{"formula": "Ba₃Sn₂", "sg": "P4₃2₁2", "xc": "DFT (PBEsol)", "enthalpy of formation [eV atom⁻¹]": -0.70}
{"formula": "HFeO2", "sg": "Cmcm", "case": "started as C2/m", "xc": "DFT (PBE)", "enthalpy of formation [eV atom⁻¹]": -1.14, "expt.": "formation enthalpy = -552 kJ/mol (lepidocrocite (γ))"}